Simulation summary

Zr2Ir3PtSi4 (No. 115)
functional: DFT (r2SCAN)
mean Bader charge (Zr): 1.78 e
mean Bader charge (Ir): -2.51 e
mean Bader charge (Pt): -1.44 e
mean Bader charge (Si): 1.35 e

LaRhGa2 (No. 63)
functional: DFT (r2SCAN)
mean Bader charge (La): 1.42 e
mean Bader charge (Rh): -1.20 e
mean Bader charge (Ga): -0.11 e

IrZn3 (No. 139)
functional: DFT (r2SCAN)
mean Bader charge (Ir): -1.06 e
mean Bader charge (Zn): 0.35 e

C12H8Cl2MnN4 (No. 14)
functional: r2SCAN+rVV10
mean Bader charge (Mn): 1.45 e
mean Bader charge (C): 0.36 e
mean Bader charge (N): -1.30 e
mean Bader charge (H): 0.12 e
mean Bader charge (Cl): -0.74 e

Y2Cu3Al (P63/mmc)
functional: DFT (r2SCAN)
mean Bader charge (Y): 1.48 e
mean Bader charge (Cu): -1.06 e
mean Bader charge (Al): 0.22 e

Tb3Au3Sb4 (I-43d)
functional: DFT (r2SCAN)
mean Bader charge (Tb): 1.70 e
mean Bader charge (Au): -1.15 e
mean Bader charge (Sb): -0.41 e

Ca5Ga9 (No. 63)
functional: DFT (r2SCAN)
mean Bader charge (Ca): 1.33 e
mean Bader charge (Ga): -0.74 e

C13H12Br2N4OZn (P-1)
functional: r2SCAN+rVV10
mean Bader charge (Zn): 1.17 e
mean Bader charge (C): 0.31 e
mean Bader charge (O): -1.24 e
mean Bader charge (N): -1.08 e
mean Bader charge (H): 0.14 e
mean Bader charge (Br): -0.65 e

ScNbSnC (P63mc)
functional: DFT (r2SCAN)
mean Bader charge (Sc): 1.56 e
mean Bader charge (Nb): 1.30 e
mean Bader charge (Sn): -0.83 e
mean Bader charge (C): -2.03 e

SrYCoO4 (C2)
functional: r2SCAN+U
mean Bader charge (Sr): 1.57 e
mean Bader charge (Y): 2.21 e
mean Bader charge (Co): 1.49 e
mean Bader charge (O): -1.32 e

La4AuSe3 (No. 13)
functional: r2SCAN+rVV10
mean Bader charge (La): 1.57 e
mean Bader charge (Au): -1.82 e
mean Bader charge (Se): -1.48 e

MnPd4Sn (No. 12)
functional: DFT (r2SCAN)
mean Bader charge (Mn): 0.92 e
mean Bader charge (Pd): -0.41 e
mean Bader charge (Sn): 0.71 e

C10H11BrO (No. 4)
functional: r2SCAN+rVV10
mean Bader charge (C): 0.03 e
mean Bader charge (H): 0.10 e
mean Bader charge (O): -1.20 e
mean Bader charge (Br): -0.19 e

YGaS3 (Ama2)
functional: r2SCAN+rVV10
mean Bader charge (Y): 2.05 e
mean Bader charge (Ga): 1.32 e
mean Bader charge (S): -1.12 e

VCrRuGa (F-43m)
functional: DFT (r2SCAN)
mean Bader charge (V): 0.90 e
mean Bader charge (Cr): 0.40 e
mean Bader charge (Ru): -1.22 e
mean Bader charge (Ga): -0.07 e

Rb3CePr2Se6 (No. 12)
functional: r2SCAN+rVV10
mean Bader charge (Rb): 0.79 e
mean Bader charge (Ce): 1.82 e
mean Bader charge (Pr): 1.90 e
mean Bader charge (Se): -1.33 e

Chevrel-phase LaMo6S8
functional: DFT (r2SCAN)
mean Bader charge (La): 1.97 e
mean Bader charge (Mo): 0.99 e
mean Bader charge (S): -0.99 e

VMoRh3 (No. 15)
functional: DFT (r2SCAN)
mean Bader charge (V): 1.15 e
mean Bader charge (Mo): 0.72 e
mean Bader charge (Rh): -0.62 e

CuTiF6 (No. 2)
functional: r2SCAN+U
mean Bader charge (Cu): 1.53 e
mean Bader charge (Ti): 2.60 e
mean Bader charge (F): -0.69 e

Y2MoCoSi2C (No. 8)
functional: DFT (r2SCAN)
mean Bader charge (Y): 1.71 e
mean Bader charge (Mo): 0.24 e
mean Bader charge (Co): -0.34 e
mean Bader charge (Si): -0.89 e
mean Bader charge (C): -1.54 e

C22H12N2O2S (No. 2)
functional: r2SCAN+rVV10
mean Bader charge (C): 0.04 e
mean Bader charge (H): 0.08 e
mean Bader charge (O): -1.36 e
mean Bader charge (N): -1.36 e
mean Bader charge (S): 3.52 e

Cs3PbCe3Te8 (No. 166)
functional: r2SCAN+rVV10
mean Bader charge (Cs): 0.78 e
mean Bader charge (Pb): 0.76 e
mean Bader charge (Ce): 1.72 e
mean Bader charge (Te): -1.03 e

Na4YSc3Se8 (No. 166)
functional: DFT (r2SCAN)
mean Bader charge (Na): 0.86 e
mean Bader charge (Y): 1.96 e
mean Bader charge (Sc): 1.83 e
mean Bader charge (Se): -1.36 e

V6Mo2Mn (No. 12)
functional: DFT (r2SCAN)
mean Bader charge (V): 0.38 e
mean Bader charge (Mo): -0.85 e
mean Bader charge (Mn): -0.56 e

ThRu3C (No. 221)
functional: DFT (r2SCAN)
mean Bader charge (Th): 1.69 e
mean Bader charge (Ru): -0.21 e
mean Bader charge (C): -1.06 e

SrY2S4 (Fd-3m)
functional: r2SCAN+rVV10
mean Bader charge (Sr): 1.56 e
mean Bader charge (Y): 2.06 e
mean Bader charge (S): -1.42 e

EuHCl (P4/nmm)
functional: DFT (r2SCAN)
mean Bader charge (Eu): 1.51 e
mean Bader charge (H): -0.69 e
mean Bader charge (Cl): -0.82 e

CaSbS3 (No. 62)
functional: DFT (r2SCAN)
mean Bader charge (Ca): 1.56 e
mean Bader charge (Sb): 1.41 e
mean Bader charge (S): -0.99 e

CsRbAl2F8 (No. 148)
functional: DFT (r2SCAN)
mean Bader charge (Cs): 0.95 e
mean Bader charge (Rb): 0.94 e
mean Bader charge (Al): 2.61 e
mean Bader charge (F): -0.89 e

Ca8MgCu2 (No. 12)
functional: DFT (r2SCAN)
mean Bader charge (Ca): 1.08 e
mean Bader charge (Mg): -2.59 e
mean Bader charge (Cu): -3.02 e

C3H10Cu2N14 (No. 2)
functional: r2SCAN+rVV10
mean Bader charge (Cu): 1.09 e
mean Bader charge (C): 0.31 e
mean Bader charge (N): -0.34 e
mean Bader charge (H): 0.17 e

Sr2LaSbO6 (No. 14)
functional: DFT (r2SCAN)
mean Bader charge (Sr): 1.62 e
mean Bader charge (La): 2.11 e
mean Bader charge (Sb): 3.02 e
mean Bader charge (O): -1.40 e